DFT results

ωB97M-V/SMD//B3LYP-D4 run on third intermediate in the aqueous cleavage of the B-N bond of B(NH2)(OH)-NHB(NH2)2 (a cluster model of boron nitride) by water (helped by H3PO4), 3 further explicit waters, etchant at 1 mol/L, associative path; at this point: adduct finished: B–N(leaving group) Wiberg bond index = 0.61, net atomic charge of the boron centre from intrinsic atomic orbitals = 0.84 e, IAO atomic charge on the departing N atom = -0.72 e